Simulation summary

[MEAM (force field)] Co3Cu (I4/mmm), (110)-plane biaxial strain: -1.6%: V/N = 11.2 Å³/atom
[r2SCAN] K2TeBr6 (Fm-3m), under an applied pressure of 2 GPa: effective mass of electrons = 0.33 m₀
[PBEsol] Hf2Zr3O10 (R-3m), under an applied pressure of 2 GPa: reciprocal of the direction-averaged inverse hole effective mass = 0.704 m₀
[PET-OMat-S+D3(BJ) (machine-learned potential)] Al2PAs (R3m): shear modulus (VRH average) = 42.61 GPa, VRH-averaged elastic modulus E = 108.8 GPa, second-order elastic constant C11 = 146.5 GPa, second-order elastic constant C12 = 53.10 GPa, second-order elastic constant C13 = 43.65 GPa, second-order elastic constant C33 = 155.8 GPa
[PBE+D3(BJ)] MoTiS3Te (P3m1): V/N = 19.2 Å³/atom
[PBEsol+U] Pb2SnTiO6 (Pmm2): reciprocal of the direction-averaged inverse hole effective mass = 0.573 m₀
[optB88-vdW] WZrS3Te (P-6m2) (remark: doubtful): DOS within ~0.4 eV of E_F = 0.326 states/eV per atom
[PBEsol] BaPbZr2O6 (P4/mmm), +1.5% uniaxial strain parallel to [110]: calculated direct gap E_g,dir = 3.429 eV